Computed values

crystal & symmetry & case & lab value & method & calculated smallest direct gap [eV] \\
\hline
K2MgGeS4 & C2 & (100) surface, 3.5 Å film & - & HSE06 & 3.206 \\
ordered Hf$_{0.6}$Zr$_{0.4}$S$_{1.8}$Te$_{0.2}$ & Cm & - & - & TM & 0.271 \\
AgInTe$_{2}$ & Pna2$_{1}$ & (010) face, 9.1 Å slab & bulk AgInTe2 (I-42d): smallest direct gap = 1.12 eV (300 K, absorption) & r2SCAN & 1.542 \\
MgPbSnSe$_{3}$ & P3m1 & (11$\bar{2}$0) face, 4.1 Å slab & - & WC & 1.998 \\